compound, space group, functional, remark, result
rhombohedral ZnSnBi2, R3m, DFT-r2SCAN, -, DOS within ~0.2 eV of EF 0.145 states/eV per atom
rhombohedral manganese metagermanate, R3c, rigid-ion Morse (force field), doubtful, bulk elastic modulus 211 GPa
monoclinic Al4PN3, Cm, MACE-MPA-0 (machine-learned potential), -, V/N 12.9 Å³/atom
orthorhombic MgZnSiO4, Imma, rigid-ion Morse (force field), -, bulk elastic modulus 177 GPa